Q: What does r2SCAN+rVV10 give for MgPd3O7 in R-3?
A: The E_f is -0.94 eV/atom.

Task: estimate the DFT-r2SCAN result for SrCa2Zn4ON4 in R3m.
Answer: E_f -0.94 eV/atom

Q: What does r2SCAN+rVV10 give for Rb2CaSnTe4 in I-42m?
A: The E_f is -1.09 eV/atom.

Q: What does rev-vdW-DF2 give for K4Sr3Bi(CO3)4SF3 in Pmm2?
A: The E_f is -2.23 eV/atom.